Computed values

Crystal  Space group  Case  Functional  Remark  Result
Au2Al  -  (110) film, about 9 Å thick  GGA-PBE  -  computed band gap 0.0 eV
GaAlSbBi  R3m, No. 160  Si_Sb defect, substituted fraction x = 1/7  rev-vdW-DF2  doubtful: it includes the strain energy of another functional's geometry  substitution energy 0.7 eV
WNb  -  (100)-oriented film, ca. 10 Å thick  optB88-vdW  -  work function 4.2 eV
Sc5Cl8  C2/m  sheet, 2 layers  r2SCAN+rVV10  -  work function 3.5 eV